Calculated properties

When an Ru cluster (n = 4) deposited on α-cristobalite SiO$_{2}$(101) with 4.9 Q³ (single) silanols per nm² (lowest-energy isomer identified, without surface reaction) is calculated with DFT (PBEsol) (remark: the same calculation in r2SCAN+rVV10 missed its lab check; may include a change of the surface itself; rests on an intact structure that is metastable against reacting with the surface), the binding energy per atom against isolated adatoms (positive if bound) is 2.78 eV and the energy to detach one atom as an isolated adatom is 4.48 eV.
When the etch step (*Si)2(*SiH)Si(NH2) + H2O(g) → (*Si)2Si(NH2)(OH) + *SiH2 (H2O breaking the Si-Si dimer bond) on Si(100)-2×1 with the dangling bond of every dimer atom saturated by one H (cell area 1.18 nm²) is calculated with transition-state theory on rev-vdW-DF2//r²SCAN+rVV10 (remark: r2SCAN+rVV10 missed its lab check on barriers), the log10 of the rate of crossing the barrier in s⁻¹ (from the gas at 1 Torr, per free site, 25 °C) is -14.7, the log10 of the rate of crossing the barrier in s⁻¹ (from the gas at 1 Torr, per free site, 250 °C) is -7.6, the log10 of the rate of crossing the barrier in s⁻¹ (from the gas at 1 Torr, per free site, 600 °C) is -3.7, the log10 of the rate constant of crossing the barrier in s⁻¹ (from the adsorbed state, 25 °C) is -8.9, the log10 of the rate constant of crossing the barrier in s⁻¹ (from the adsorbed state, 250 °C) is 0.1 and the log10 of the rate constant of crossing the barrier in s⁻¹ (from the adsorbed state, 600 °C) is 4.8.
When intact adsorbed Hf(OEt)4 on α-Al$_{2}$O$_{3}$ (0001) (hydroxylated, bridging OH: 15.3 nm⁻²) (0.73 nm⁻² coverage) is calculated with r²SCAN on r²SCAN+rVV10 geometries, the shift of the vacuum level by the adsorbate (relative to the adsorbate-free surface) is -0.20 eV.
When NiCp adsorbed on Si-terminated NiSi2(111) is calculated with r²SCAN+rVV10//rev-vdW-DF2 (remark: the same calculation in rev-vdW-DF2 missed its lab check), the formation energy (against Ni(s), CH4(g) and H2(g)) is 5.27 eV.
We ran r²SCAN on r²SCAN+rVV10 geometries on an F atom (bonded to Xe, and to In of the surface) of intact adsorbed XeF2 on pristine surface of amorphous InGaZnO$_{4}$ (0.86 nm⁻² coverage) (remark: one small patch, and a learned potential made the glass; at best metastable, as a reacted form is lower; less sure, as electrons probably drifted into a level that the hole pulls down) and found that its Bader charge of F (with the core hole, counting its charge) is 0.00 e and its adsorbate's gain of Bader electrons with the core hole (which overstates the charge transfer) is 0.52.
We ran HSE06 hybrid DFT on the Fe$_{Si}$ defect in β-trisilicon tetranitride (charge 0, spin 2, about Cs symmetry, nucleus: N with 2 Si at 1.73 to 1.74 Å and 1 Fe at 1.81 Å, 1.81 Å from the atom with the most spin) (remark: the ground state is unsure) and found that its principal ¹⁴N hyperfine value (smallest in size) is -0.75 MHz, its principal ¹⁴N hyperfine value (middle in size) is 3.22 MHz, its principal ¹⁴N hyperfine value (largest in size) is -6.19 MHz and its core-polarization part of the isotropic ¹⁴N hyperfine coupling is 0.52 MHz.
We ran HSE06 hybrid DFT on the V$_{O}$ defect in m-hafnium(IV) oxide (charge -2, spin 1, on the O site with 4 Hf at a mean 2.20 Å, about C1 symmetry, nucleus: Hf with 6 O at 2.10 to 2.26 Å, with the most spin) (remark: hardly checked against measurements for such a metal; the ground state is unsure; the orbital term is left out, and may be large; the isotropic part lacks core polarization) and found that its isotropic ¹⁷⁷Hf hyperfine coupling a is 24.6 MHz and its axial ¹⁷⁷Hf hyperfine coupling b (A∥ = a + 2b) is -2.98 MHz.
We ran RPBE//r²SCAN+rVV10 on the removal of one surface atom as SiCl(g) on 4H-SiC(0001), with one OH on each top Si atom, after replacing 1.0 OH per nm² by Cl (0.98 nm² cell) (remark: not checked against measurements; an upper bound; on the hexagonally stacked one of this polytype's two terraces; the starting surface has a lower form) and found that its removal energy (at the easiest site found, with any ligands taken from the surface) is 7.78 eV.